First-principles data

compound, space group, theory, net spin moment [μB per atom]
1T-VTe2, P-3m1, DFT (LDA), 0.21